{"formula": "A15 PtNb3 (321) surface", "sg": "Pm-3n", "xc": "DFT-PBEsol", "surface energy [J/m²]": 2.72}
{"formula": "B4C (20-1) surface", "sg": "Cm", "xc": "DFT-r2SCAN", "remark": "may be polar", "surface energy [J/m²]": 2.90}
{"formula": "ZnAg2SiS4 (032) surface", "sg": "Pc", "xc": "DFT-r2SCAN", "remark": "perhaps lowered by a distortion", "surface energy [J/m²]": 0.36}
{"formula": "Ga2PdHf (010) surface", "sg": "Pnma", "xc": "DFT-r2SCAN", "surface energy [J/m²]": 1.66}
{"formula": "Ga6Ca5O14 (110) surface", "sg": "Cmc21", "xc": "DFT-r2SCAN", "surface energy [J/m²]": 1.07}
{"formula": "MgAs4 (210) surface", "sg": "P41212", "xc": "r2SCAN+rVV10", "surface energy [J/m²]": 0.85}
{"formula": "BeGeP2", "sg": "I-42d", "case": "(213) surface", "xc": "DFT-r2SCAN", "remark": "may be polar", "surface energy [J/m²]": 1.29}
{"formula": "PtSmSi (110) surface", "sg": "I41md", "xc": "DFT-r2SCAN", "surface energy [J/m²]": 1.36}